Calculated properties

α-cristobalite SiO2(101) with a single-silanol density of 4.9 nm⁻², band of the bend of OH bonded to Hf and Si (the higher in wavenumber of 2 such; one mode per cell) at the reacting site before the step Hf-O-H* + SiMe3(NMe2) → Hf-O-SiMe3* + HNMe2 (earlier: HfCl4 binds at O-H and loses Cl as HCl, then H2O replaces the grafted group's Cl with OH, releasing HCl (three times)), 1.6 nm² supercell; DFT-PBEsol (remark: not checked against measurements); out-of-plane IR intensity per cell 31 km/mol